At the r2SCAN on r2SCAN+rVV10 geometries level, a surface Ta atom (bonded to 10 Ta, and to N of the adsorbate; 0.1 Å above the adsorbate-free surface's top heavy atom; one of 2 alike) beside the adsorbed product of the step N2H4 → NHNH2* + H* (N2H4 dissociates at a bond to H) on Ta(110) (clean surface) (coverage 0.81 per nm²) (remark: the product may have lower forms) shows a Bader effective charge of tantalum in the ground state of 0.26 e, a q_Bader(Ta) with the core hole (hole charge included) of -0.46 e and an initial-state ΔBE(Ta 4f7/2) range across like atoms (max − min) of 0.15 eV.